compound  space group  case  theory  remark  formation energy [eV]
Ga<sub>6</sub>NAs<sub>4</sub>Sb  Cm  neutral gallium self-interstitial (Ga<sub>i</sub>), 36-atom cell, chemical potentials of the pure elements  PET-OMat-S (machine-learned potential)  -  0.3
W<sub>3</sub>B<sub>2</sub>  P4/mbm  neutral tungsten vacancy (V<sub>W</sub>) (6-fold site), supercell size: 30 atoms, chemical potential limit: W-rich  MS0  doubtful: it includes the strain energy of another functional's geometry  1.8